r²SCAN-L run on stannite Cu2CdSnTe4 finished: calculated widest gap near the Fermi level = 0.536 eV, calculated gap between filled and empty levels = 0.092 eV
HSE06 run on FrRbSb3 (Fmmm), Sn at the Sb position (SnSb) (site 1 of 2), 1 of 18 replaced finished: calculated widest gap near the Fermi level = 0.347 eV, calculated gap between filled and empty levels = 0.163 eV, net spin moment of the cell = 1 μB, largest spin moment on one atom = 0.161 μB